Within HSE06-D3(BJ)//r²SCAN+rVV10, the reaction SiCl3CH3(g) → SiCl2CH3* + Cl* (dissociative adsorption) at two neighbouring atoms of a step's edge (bare C and bare C) on 4H-polytype SiC, (0001) surface with bilayer steps, remaining dangling bonds terminated by H (2.62 nm² simulation cell) (remark: not checked against measurements) is found to have a reactant adsorption energy (negative if bound) of -0.57 eV and an energy change on going from the separated reactants to the product of -1.55 eV.
Within rev-vdW-DF2, bond scission in adsorbed C2H4 to give 2 CH2* on Ru(0001) (remark: this method missed its lab check) is found to have an ETS − EIS, with the adsorbed reactant as initial state of 0.97 eV and a transition-state energy referenced to the vapor-phase reactant of -0.48 eV.
Within optB88-vdW//rev-vdW-DF2, the reaction AlH(CH3)Br* → AlHBr* + CH3* on Al/Sc-terminated Al3Sc(111) (remark: this method puts whole depositions too far uphill) is found to have a ΔE_rxn (species adsorbed separately) of 0.14 eV.
Within RPBE//r²SCAN+rVV10, clean Cu(110) (in-plane supercell area: 0.72 nm2) is found to have an E_vac − EF of 4.30 eV.
B2Ir3Lu (space group P6/mmm) (r2SCAN lattice parameters and atomic positions) was studied in LAK, where its average carrier speed at the Fermi level equals 6.04 ×10⁵ m/s.
Within rev-vdW-DF2, the reaction Ru(acac)2(CO)2* + H* → Ru(acac)(CO)2* + Hacac* on Al-terminated RuAl(100) (Hacac: acetylacetone (enol), acac: acetylacetonate) (remark: this method puts whole depositions too far uphill) is found to have a ΔE_rxn (species adsorbed separately) of -2.00 eV.
Within ωB97X-D3(BJ), the transition state of the gas-phase addition RuO4 + SiH2Cl2 → RuO3(SiH2ClO)Cl (singlet path) is found to have an imaginary frequency magnitude of 156 cm^-1 and a net charge of the first reactant fragment from Hirshfeld population analysis of 0.19 e.
Within r²SCAN+rVV10, the reaction InCH3(g) → InCH3* (adsorption of a growth species) on clean GaP(001)-2×4 with mixed dimers (computational cell spanning 2.36 nm^2) (remark: a bond of the slab itself opens) is found to have a change in the cell's outward dipole (with the molecule adsorbed, from the slab before adsorption) of 0.13 e Å.
Within DFT-r2SCAN, v_B-mediated In_B diffusion in zinc-blende boron nitride (path: the lowest for long-range travel, charge -3) (remark: a rival form or path lies close; not checked against measurements) is found to have an activation energy for migration under hydrostatic strain, volume change -1.5% of 3.440 eV, an activation energy for migration under hydrostatic strain, volume change +1.5% of 3.410 eV, a diffusion barrier with +2% equibiaxial strain applied in the (001) plane (most favourable orientation) of 3.233 eV, a migration energy at -1% strain under uniaxial stress along [110], most favorable orientation of 3.479 eV and a migration energy at +1% strain under uniaxial stress along [110], most favorable orientation of 3.403 eV.
Within ωB97M-V//ωB97X-D3(BJ), the GeH2F + F⁺ + 2e⁻ channel in the electron ionization of gas-phase GeH2F2 (remark: not checked against measurements) is found to have a thermodynamic threshold energy at 0 K of 22.91 eV.
an In dangling bond (backed by two As and one O) with added H near the interface of HfO2 on In-terminated InAs(001) (distance into InAs from interface 1: 0.2 Å (upper cation-terminated (001) face of InAs, HfO2 overlayer)) was studied in DFT-HSE06 (remark: one site in one model), where its integrated spin density in charge state 0 equals 0.00 μ_B.
Within RPBE, lithium niobate (space group R3c) (LiNbO3-type, uniaxial tension along [0001], other stress components relaxed) (remark: past the first instability in r2SCAN) is found to have a σ_true (tension, ε = 12.5%) of 16.2 GPa, a σ_true (tension, ε = 15%) of 17.1 GPa, a σ_true (tension, ε = 17.5%) of 17.1 GPa and a σ_true (tension, ε = 20%) of 16.8 GPa.